We ran DFT-PBEsol on cubic RuWSi in F-43m and found that its atomic volume is 16.0 Å³/atom.